First-principles data

According to B3LYP-D4/C-PCM, aqueous GeH(GeH3)2-GeH3 (before any attack on the bond shown by the dash) has a length of the Ge–Ge bond to the leaving group of 2.438 Å.